First-principles data

Within DFT-PBEsol, the (112̄0) facet of Al₃NPAs in P3m1 (7.3 Å film) is found to have a conduction band minimum below the vacuum level of 4.07 eV. A 2D sheet of GeS was studied in SCAN, where its conduction band minimum below the vacuum level equals 3.34 eV. Experimentally, AlN (wurtzite, P63mc) has an electron affinity of 1.9 eV (298 K). Within DFT-PBE, the (110) facet of AlN in F4̄3m (6.2 Å film) is found to have a conduction band minimum below the vacuum level of 3.27 eV. In experiments on Al2O3 (phase not stated), the electron affinity is 1 eV. The (100) facet of θ-Al₂O₃ (5.8 Å film) was studied in rev-vdW-DF2, where its conduction band minimum below the vacuum level equals 2.90 eV. The (110) facet of Ba₂S₃ in I4₁md (4.2 Å film) was studied in DFT-PBEsol, where its conduction band minimum below the vacuum level equals 2.51 eV. The (0001) facet of Al₂S₃ in R3̄c (8.2 Å film) was studied in PBE0@PBE, where its conduction band minimum below the vacuum level equals 3.95 eV. A sheet of Bi2Sb4Se3Te6 was studied in DFT-PBE, where its conduction band minimum below the vacuum level equals 4.46 eV. The (100) facet of LaSbTe in P4/nmm (8.7 Å film) was studied in DFT-PBE, where its conduction band minimum below the vacuum level equals 3.96 eV. Within r²SCAN+rVV10, a 2D sheet of WSeTe in R3m (1 layer) (remark: doubtful) is found to have a conduction band minimum below the vacuum level of 3.93 eV. Within hybrid DFT (HSE06), the (010) facet of Ga₂AlAs₂Sb in Cm (6.3 Å film) is found to have a conduction band minimum below the vacuum level of 4.54 eV. Within DFT-PBE, a (110) slab of Na₂Te (about 8 Å thick) is found to have a conduction band minimum below the vacuum level of 2.71 eV. Within PBE+D3(BJ), a sheet of W2MoS5Se in Cm (1 layer) (remark: doubtful) is found to have a conduction band minimum below the vacuum level of 3.96 eV. A 2D sheet of MgCdCl₄ in C2/m (1 layer) was studied in PBE+D3(BJ), where its conduction band minimum below the vacuum level equals 3.67 eV. Within DFT-PBEsol, the (010) facet of InBr in Cmcm (18.1 Å film) is found to have a conduction band minimum below the vacuum level of 3.39 eV. The (100) surface of Ga2AsCl in Pmn21 (8.0 Å film) was studied in DFT (LDA), where its conduction band minimum below the vacuum level equals 4.16 eV. A neutral S vacancy (V_{S}) in a sheet of H₂Al₂SO₃ (32-atom cell) was studied in PBE+D3(BJ) (remark: doubtful), where its conduction band minimum below the vacuum level equals 1.28 eV.